lattice diffusion of Zr in Ru by DFT (PBEsol) (remark: the same calculation in r2SCAN missed its lab check) → energy of the substitutional Zr above the most stable state of Zr there 0.00 eV, energy of the pair of substitutional Zr and a vacancy on Ru sites above the most stable state of Zr there 2.60 eV